Formula; Symmetry; System; Functional; Remark; Result; experimental value
orthorhombic palladium monogermanide(011); -; -; r²SCAN; -; adsorption energy of the undissociated H₂S molecule with the r²SCAN meta-GGA -0.28 eV; -
KSr2CuO3; Pmma; -; r²SCAN; -; "weighted surface energy of the Wulff shape 0.51 J/m²; largest {hkl} Wulff area fraction 72 %; flatness of the Wulff polyhedron 1.01; Wulff shape elongation 1.3; Wulff shape sphericity Ψ 0.80; formation energy E_f of 5 nm NPs -2.056 eV atom⁻¹"; -
Ca₃GdLiO₁₆Pd₁₁; Cm; -; r²SCANh; the magnetic order is undecided; magnetic moment per atom 0.22 μ_B/atom; -
pyrochlore Hg₂O₇Ta₂; -; -; r²SCANh; -; "calculated E_g (direct) 2.46 eV; ρ_calc 10.18 g/cm³; energy above the lowest-energy combination of other phases -24 meV/atom"; -
Al₃Co₄LuY₄; Pm; -; r²SCAN; -; B_0 72 GPa; -
garnet-type CGGG; -; -; PBEsol; -; "elastic shear modulus 75 GPa; Young's modulus E 191 GPa"; shear modulus 71 GPa (garnet, single crystal, average from measured elastic constants, Brillouin scattering), Young's modulus 186 GPa (garnet, single crystal, average from measured elastic constants, Brillouin scattering)
Ba₈K₈Nb₈S₃₁Te; P1; -; HSEsol; -; atomic volume 28.8 Å3/atom; -
GeMo₄Nb₂S₁₂(010); Pnnm; against: TiO2; band alignment (HSE06, as a correction to r²SCAN); -; "HSE06 conduction band offset relative to rutile TiO₂ 0.82 eV; VBO relative to rutile TiO₂ (HSE06, positive for a VBM below that of the rutile) -3.02 eV; HSE06 barrier height min(Φ_e, Φ_h) from TiO₂ (rutile) -3.02 eV"; -